DFT results

Formula & Space group & Theory & Remark & Formation energy [eV atom⁻¹] \\
\hline
Al1 As2 Bi2 Ga2 In1 & #6 & PBEsol & - & -0.1 \\
VWO5 & I4mm & PBEsol & - & -2.1 \\
Li1 Mn1 Nb1 O4 & #95 & PBEsol & not the ground state & -2.2 \\
Be2 Cd3 S1 Se5 Zn1 & #156 & PBE & - & -0.6 \\